We ran GGA-PBEsol on LuVIn [Fmm2] (+0.75% biaxial strain in the (010) plane) and found that its magnetic moment is 0.00 μB/atom.